r²SCAN predicts that tetragonal SrMg<sub>9</sub>Zn<sub>2</sub> (I4<sub>1</sub>/amd) has a volume of 23.0 Å³ per atom.
r²SCAN predicts that orthorhombic Zr<sub>4</sub>Ga<sub>3</sub>Ge (Imm2) has a bulk modulus of 126 GPa.
r²SCAN gives the (0001) face of rhombohedral Hf<sub>6</sub>InN (R-3) a work function of 4.34 eV.
r²SCAN gives orthorhombic Mn<sub>3</sub>Fe (Pmmm) a density of 6.92 g/cm³, an energy above competing phases of 40 meV/atom, a cohesive energy of 3.55 eV/atom and a states at Fermi level of 0.66 per eV per atom.
r2SCAN+D4 predicts that rhombohedral ZnSb<sub>2</sub>Te<sub>4</sub> (R-3m) has a formation energy of -0.17 eV per atom.
DD-r2SCANH predicts that anhydrite (CaSO<sub>4</sub>) has an excess of the least direct gap over the band gap by DD-r2SCANH of 0.52 eV.
r²SCAN predicts that W7Mo (R-3m) has a surface energy of the lowest termination of the easiest face of 3.11 J/m² and a work function of the lowest termination of the easiest face of 4.55 eV.
r²SCAN predicts that L12-ordered NiPd<sub>3</sub> has a largest atomic moment of 1.05 μB, a magnetisation of 0.42 T, a size of the spin polarisation at Fermi level of 71 % and a lead of parallel spins over the best other order of 77 meV per magnetic atom.